Simulation summary

We ran PET-OMAD-S (machine-learned potential) on Ta2Co [I4/mcm] (+2% biaxial strain in the (110) plane) and found that its wavenumber of the lowest-lying optical phonon at the Brillouin zone centre (negative if imaginary) is 90.71 cm-1.

We ran DFT-PBEsol on Zr2TiN [P63/mmc, #194] and found that its wavenumber of the lowest-lying optical phonon at the Brillouin zone centre (negative if imaginary) is 49.71 cm-1.

When Mo2Co3Ni [P-6m2] is calculated with PET-OMat-S (machine-learned potential), the wavenumber of the lowest-lying optical phonon at the Brillouin zone centre (negative if imaginary) is 72.44 cm-1.

We ran SevenNet-l3i5 (machine-learned potential) on CaRhNiSi2 [I-4m2, #119] (+1.2% uniaxial strain parallel to [110]) and found that its wavenumber of the lowest-lying optical phonon at the Brillouin zone centre (negative if imaginary) is 135.4 cm-1.